Simulation summary

Compound & Space group & Functional & E_f [eV atom⁻¹] \\
\hline
La3Ag4Ga2 & C2/m & r2SCAN meta-GGA & -0.43 \\
Sc2Pt2In3Al & Cm & r2SCAN meta-GGA & -0.83 \\
Na2PaTi2S6 & C2/m & r2SCAN meta-GGA & -1.68 \\
Pu2ICl3 & C2/m & r2SCAN+rVV10 & -2.00 \\
NiIrSi & F-43m & r2SCAN meta-GGA & -0.58 \\
Ni5RuZn4 & P4/mmm & r2SCAN meta-GGA & -0.16 \\
CoAgSn4 & C2/c & r2SCAN meta-GGA & 0.15 \\
LiNb5O8 & P2_1/c & r2SCAN meta-GGA & -2.47 \\
SrRhAuGa2 & P4/nmm & r2SCAN meta-GGA & -0.71 \\
YScTa2Ge2 & P4mm & r2SCAN meta-GGA & -0.67 \\
C28H29ClCuN3O4 & P1 & r2SCAN+rVV10 & -0.05 \\
MnAsS4 & C2/m & r2SCAN+rVV10 & -0.42 \\
Zr2CoRhSb2 & Pm & r2SCAN meta-GGA & -0.94 \\
MgCr2Al10 & Cmcm & r2SCAN meta-GGA & -0.06 \\
elpasolite Cs2LiCeCl6 & - & r2SCAN+U & -2.45 \\
Y6ZnAl5 & Cmmm & r2SCAN meta-GGA & -0.44 \\